Simulation summary

| crystal | symmetry | case | theory | remark | result |
|---|---|---|---|---|---|
| tetragonal Sr5LaMg2Ag4 | I4/mmm, No. 139 | - | SevenNet-l3i5 (machine-learned potential) | without LO-TO splitting | highest phonon wavenumber at q = 0 (without LO–TO splitting) 144 cm^-1 |
| tetragonal ZnGa2Se4 | P-42m, No. 111 | - | TM | - | mean atomic volume 23 Å^3/atom |
| cubic NaCdBi | F-43m, No. 216 | - | PBEsol | - | heat of formation -0.2 eV atom⁻¹ |
| monoclinic Sn5GeAs6 | Cm, No. 8 | - | MACE-MPA-0+D3(BJ) (machine-learned potential) | - | bulk modulus B 36 GPa |
| Ga2AlAsSb2 | P3m1 | on the lattice of Ga2AlPSb2 | PET-OMat-S (machine-learned potential) | - | wavenumber of the lowest-lying optical phonon at the Brillouin zone centre (negative if imaginary) 39.75 cm^-1 |
| tetragonal TaNbWCu | P4mm, No. 99 | - | r2SCAN | - | heat of formation 0.1 eV atom⁻¹ |
| VO2(R) | - | +0.75% biaxial strain in the (110) plane | rev-vdW-DF2 | - | average DOS within approximately ±0.2 eV of the Fermi level 0.538 states/eV per atom; near-EF spin polarization 93.28 %; max. atomic spin moment ms 1.051 μ_B |
| tetragonal LiCdPTe4 | I-4, No. 82 | - | optB88-vdW | - | direction-averaged hole mass mh (harmonic mean) 0.526 m_e; arithmetic mean of the Voigt and Reuss shear moduli 8.67 GPa; Young's modulus (Voigt–Reuss–Hill average) 22.87 GPa; elastic stiffness constant C11 33.25 GPa; elastic stiffness constant C12 12.67 GPa |
| hexagonal NaTlSe2 | P-6m2, No. 187 | - | PBEsol | - | wavenumber of the lowest-lying optical phonon at the Brillouin zone centre (negative if imaginary) 61.71 cm^-1 |
| monoclinic MgCd5S4Se2 | Cm, No. 8 | - | PBEsol | - | mean atomic volume 25 Å^3/atom |
| cubic HfSeTe | F-43m, No. 216 | - | r2SCAN | - | length of lattice vector a 11.20 angstrom; D_calc 7.287 g/cm^3; mean NN distance 2.749 angstrom |
| D022 NbAl3 | I4/mmm, No. 139 | - | LDA | - | mean atomic volume 15 Å^3/atom |